DFT results

At the DFT (r2SCAN) level, a (1 0 0)-oriented surface of Ga3ZnY (space group No. 107) (6.2 Å thick layer) shows a surface energy of 0.93 J/m².

According to PET-MAD-S 1.6 (machine-learned potential), a (10-11)-oriented surface of AuRh2Y4 (space group No. 166) (4.1 Å thick layer) has a surface energy of 1.09 J/m².

According to DFT (r2SCAN), a (3 1 1)-oriented surface of L12 Ni3Pt (space group No. 221) (6.5 Å thick layer) has a surface energy of 2.32 J/m².

According to r²SCAN+rVV10, a (1 0 0)-oriented surface of Y5CS5 (space group No. 12) (11.5 Å thick layer) (remark: doubtful: it includes the strain energy of another functional's geometry) has a surface energy of 1.54 J/m².

According to hybrid DFT (HSE06), a (10-10)-oriented surface of Ga3PdLa3Ge2 (space group No. 189) (12.5 Å thick layer) (remark: doubtful: it includes the strain energy of another functional's geometry) has a surface energy of 0.86 J/m².

According to DFT (r2SCAN), a (1 0 0)-oriented surface of InPt8 (space group No. 139) (16.8 Å thick layer) has a surface energy of 2.11 J/m².

At the HISS level, a (1 1 0)-oriented surface of GaNiFeMn (space group No. 216) (6.0 Å thick layer) (remark: doubtful: it includes the strain energy of another functional's geometry) shows a surface energy of 0.72 J/m².

At the DFT (r2SCAN) level, a (11-20)-oriented surface of AlAgY (space group No. 187) (6.9 Å thick layer) (remark: doubtful: the cells may differ in a second way, such as a distortion that only some of them made, so their differences needn't come from the stated change) shows a surface energy of 1.35 J/m².

At the DFT (r2SCAN) level, a (1 0 0)-oriented surface of Hg2Cd2MgS5 (space group No. 119) (4.1 Å thick layer) shows a surface energy of 0.34 J/m².

According to r²SCAN+D3(BJ)-ATM, a (0 1 0)-oriented surface of CdK2O2 (space group No. 60) (12.3 Å thick layer) has a surface energy of 0.75 J/m².

At the DFT (PBEsol) level, a (10-10)-oriented surface of Pt3GeBi5 (space group No. 157) (11.4 Å thick layer) shows a surface energy of 0.75 J/m².

At the EAM (force field) level, a (1 0 0)-oriented surface of NiPt2Ta (space group No. 59) (6.6 Å thick layer) shows a surface energy of 2.05 J/m².